First-principles data

PBE+D3 gives cubic B4SbAs3 (P-43m) a ΔH_f of 0.14 eV atom⁻¹.
DFT (PBE) predicts that Zn3O2Te (Imm2) has a ΔH_f of -0.91 eV atom⁻¹.